{"compound": "S3SeWZr", "system": "atomically thin sheet", "method": "PBE", "density of states within about 0.4 eV of the Fermi energy [states/eV per atom]": 0.489}
{"compound": "Cl2Hf4P2SSe3", "system": "atomically thin sheet", "method": "PBEsol", "average nearest-neighbour interatomic distance [Å]": 2.553, "vertical distance between the top and bottom atoms [Å]": 3.131, "a [Å]": 7.310, "b-axis lattice constant [Å]": 12.74, "mean S–neighbor distance (3 nearest neighbors) [Å]": 2.546, "mean Se–neighbor distance (3 nearest neighbors) [Å]": 2.644}
{"compound": "hexagonal NbSe4W", "space_group": "#187", "system": "Ga incorporated on the W sublattice, 1 in 4", "method": "MACE-MPA-0 (machine-learned potential)", "remark": "doubtful: it includes the strain energy of another functional's geometry", "substitution energy E_sub [eV]": 1.68}
{"compound": "monoclinic O7Si2SnZn", "space_group": "#5", "system": "B incorporated on the Si sublattice, 1 in 6", "method": "HSE06+D3(BJ)", "theoretical largest gap near EF [eV]": 2.778, "theoretical HOMO-LUMO energy gap ΔEHL [eV]": 1.878, "total spin moment per cell [Bohr magnetons]": 1, "maximum local spin moment [Bohr magnetons]": 0.363}